First-principles data

cubic Cu(110) with a monoclinic Co2Al9(101) overlayer, coincidence cell 4; r2SCAN+rVV10; work of separation per unit area: 3.21 J/m2; shortest film–substrate distance: 2.27 Å; work function difference (Co2Al9 minus Cu): -0.353 eV
ML α-In2Se3 (tetrahedral In down) in contact with HfSiS; r2SCAN+rVV10; unrelaxed W_sep: 0.292 J/m2; interfacial separation d_int: 3.12 Å; work function Φ of the contact: 4.71 eV; change in E_vac after adding the 2D layer: 1.28 eV
P63/mmc Hf(0001) on P-3m1 La2O3(0001); r2SCAN+rVV10 with HSE06 band edges (remark: this method failed a lab check: a barrier's change between two metals on one substrate); barrier height ΦBn: 1.01 eV; barrier height ΦBp: 4.26 eV
tetragonal MgGeP2(001) with a rhombohedral Ba2NF(10-14) overlayer; r2SCAN+rVV10; work of separation per unit area: 1.61 J/m2; shortest film–substrate distance: 1.61 Å; interface dipole: -2.59 eV
Pd2Si/ZnTe(110) Schottky junction; r2SCAN with HSE06 band edges (remark: this method failed a lab check: a barrier's change between two contacts on one III–V crystal; this method failed a lab check: a barrier's change between two nitrides or other such compounds on Si or Ge); barrier height ΦBn: 1.17 eV; barrier height ΦBp: 0.792 eV
β-Al1.25Ga0.75O3/β-Al0.75In0.25GaO3 on β-Ga2O3(010); a dielectric-dependent hybrid+SOC (remark: this method failed a lab check: barrier for holes); VBO (β-Al1.25Ga0.75O3 relative to β-Al0.75In0.25GaO3): -0.0541 eV
hexagonal Ru(0001) with a cubic Nb3Sn(111) overlayer; r2SCAN+rVV10; work of separation per unit area: 4.32 J/m2; shortest film–substrate distance: 2.51 Å; work function difference (Nb3Sn minus Ru): -1.42 eV
(2 2 1)-oriented TiW3N4 surface (space group Pm-3m); r2SCAN (remark: perhaps lowered by a distortion); surface energy γ: 0.42 J/m2
cubic TiN(100) on cubic NaI(100), coincidence cell 2; r2SCAN+rVV10 with HSE06 band edges (remark: this method failed a lab check: a barrier's change between two metals on one substrate); barrier height ΦBn: 1.02 eV; barrier height ΦBp: 3.45 eV
tetragonal Ba2ZnN2(110) with a cubic Au(110) overlayer, coincidence cell 2; r2SCAN+rVV10; shortest film–substrate distance: 2.13 Å; interface dipole: 2.47 eV
P-3m1 HfS2(0001) on F-43m ZnS(110), fit 3; r2SCAN+rVV10 with HSE06 band edges; VBO (HfS2 relative to ZnS): -0.178 eV; CBO (HfS2 relative to ZnS): -1.74 eV
orthorhombic BaTiO3(100) with a tetragonal HfO2(001) overlayer; r2SCAN+rVV10; work of separation per unit area: 1.65 J/m2; shortest film–substrate distance: 1.92 Å; interface dipole: 0.704 eV